{"formula": "amorphous InGaZnO4 with 6.9 OH per nm²", "case": "reaction O-AlEt2* + H2O → O-AlEt(OH)* + C2H6 (co-reactant's ligand exchange; following O-H* + AlEt3 → O-AlEt2* + C2H6; the grafted Al is bonded to one O and one OH of the surface), 1.16 nm² cell", "xc": "r²SCAN+rVV10", "remark": "not checked against measurements; one patch of a glass that a learned potential made; the reference surface relaxed to a lower form", "E_ads of the unreacted molecule (negative = bound) [eV]": -0.82, "energy of the separated products relative to the separated reactants [eV]": -0.90, "reaction energy at the most stable site found, from separated reactants to separated products [eV]": -1.84, "reaction energy excluding product desorption (separated reactants to adsorbed products) [eV]": -1.11, "energy required to desorb the gaseous product [eV]": 0.21}
{"formula": "dried a-SiO₂ with strained, exposed Si sites and 1.4 free OH/nm²", "case": "tetrakis(dimethylamido)hafnium adsorbed on a full inhibitor layer of butanethiol (bound by BuSH → C4H9S* + H*; 0.7 per nm²), cell footprint 1.45 nm², gas pressure set to 10 Pa", "xc": "transition-state theory on rev-vdW-DF2//r²SCAN+rVV10", "remark": "not checked against measurements; one patch of a glass that a learned potential made; the slab has a lower form; with estimated vibrations", "base-10 logarithm of the equilibrium fractional coverage of the intact adsorbate at 250 °C, without reactions": -4.2}